First-principles data

| formula | symmetry | system | functional | calculated band gap [eV] |
|---|---|---|---|---|
| COS | R3m | at 1 GPa | HSEsol | 5.88 |
| D019 Co3W | - | spins ferromagnetic | r2SCAN | 0.00 |
| Ti5Co2 | C2/c | -1% uniaxial strain along [010] | HSE06 | 0.00 |
| SnMg2GeO6 | No. 12 | - | HSE06 | 4.26 |
| Lu2ZnNi2 | Immm | - | r2SCAN | 0.00 |
| CuScBaTe2Se | No. 36 | - | HSE06 | 1.01 |
| Ni2CoTi2Si4 | No. 164 | - | WC | 0.00 |
| AuAgBa4O6 | No. 63 | at 10 GPa | HSE06 | 2.83 |
| TaMnCoAl | F-43m | +0.8% biaxial strain in the (110) plane | HSE03 | 1.18 |
| MoV3C4 | No. 123 | on the lattice of V3CrC4 | HSE06 | 0.00 |
| Hf2SnV2S10 | P-3m1 | on the lattice of Hf2SnV2Se10 | r2SCAN | 0.00 |
| NiY5Se4 | No. 87 | +0.8% biaxial strain in the (001) plane | LDA | 0.00 |